tetragonal Sc2RuCd2 (space group No. 139) by r2SCAN meta-GGA → ΔHf -0.47 eV per atom
hexagonal WMoSi2 (space group No. 187) by RPA@r2SCAN → ΔHf -0.13 eV per atom
tetragonal BeSiSb2 (space group No. 122) by HSE06 hybrid DFT → computed Eg^dir 1.382 eV
monoclinic TaNbCS2 (space group No. 12), on the lattice of TaNbCSe2 by r2SCAN meta-GGA → average DOS within approximately ±0.2 eV of the Fermi level 0.285 states/eV per atom